Calculations on Sn2SiGeO8 (Cmmm) with MACE-MPA-0 (machine-learned potential) yield an energy of mixing from SnGeO4 and SnSiO4 in the Cmmm structure of -1.243 meV/atom.